The complex formed by aluminum incorporated on the lanthanum sublattice and aluminum incorporated on the lanthanum sublattice in hexagonal lanthanum(III) oxide (charge 0, Ci but nearly C2h symmetry, local vibrational mode: the highest of 7) was studied in HSE06 at r2SCAN's lattice (remark: its lab check passed, but had no case like this), where its harmonic vibrational frequency equals 731 1/cm.
The complex formed by tungsten incorporated on the hafnium sublattice and barium incorporated on the hafnium sublattice in baddeleyite-type hafnium dioxide (charge +1, spin 1/2, about C1 symmetry, nucleus: Hf with 7 O at 2.00 to 2.79 Å, 2.79 Å from the atom with the most spin) was studied in r2SCAN on HSE06 geometries (remark: a lower, rearranged state exists), where its net spin within the atom's Voronoi cell equals -0.008 electrons.
The complex formed by fluorine incorporated on the carbon sublattice and beryllium incorporated on the silicon sublattice in 4H-carborundum (4H polytype, charge -1, on the C site with 4 Si at 1.89 Å and the Si site with 4 C at 1.89 to 1.90 Å, atom: Be with 3 C at 1.81 to 1.86 Å and 1 F at 1.93 Å, part of the defect) was studied in HSE06 ΔSCF on r2SCAN geometries (remark: such values missed their lab check, which had only other elements), where its Be 1s core-level shift with respect to Be_Si in the -2 charge state equals 1.33 eV.
AlH2(hfac) adsorbed on Al/Cu-terminated θ-CuAl2(101) (hfac: hexafluoroacetylacetonate) was studied in r2SCAN+rVV10//rev-vdW-DF2 (remark: the same calculation in rev-vdW-DF2 missed its lab check), where its E_ad (negative = bound) equals -2.38 eV and its formation energy relative to Al(s), H2O(g), CH4(g), HF(g) and H2(g) equals 7.20 eV.